monoclinic HfTe3Ti (space group P21/m)
functional: r2SCAN+rVV10
absolute value of the nuclear quadrupole coupling constant of titanium: 16.8 MHz
highest-frequency Ti NQR line: 3.53 MHz